Calculated properties

the gas-phase dissociative ionization e⁻ + ScCl2(OiPr) → ScCl2⁺ + OiPr + 2 e⁻ by ωB97M-V//ωB97X-D3(BJ) (remark: not checked against measurements) → thermochemical threshold energy at 0 K 12.24 eV
AlF* dissociation to Al* and F* on the Ru(0001) surface by harmonic transition-state theory on optB88-vdW//rev-vdW-DF2 (remark: the same calculation in rev-vdW-DF2 missed its lab check on barriers) → log10 of the forward rate constant in s⁻¹ (200 °C) -6.8, log10 of the forward rate constant in s⁻¹ (300 °C) -3.5, log10 of the forward rate constant in s⁻¹ (400 °C) -1.1, log10 of the backward rate constant in s⁻¹ (300 °C, per site at unit coverages) 11.3, log10 of the reaction probability per collision from the gas (300 °C) 0.0